| Formula | Space group | Theory | Formation energy per atom [eV/atom] |
|---|---|---|---|
| AuGaSeTe | P6̄m2 | LDA | -0.05 |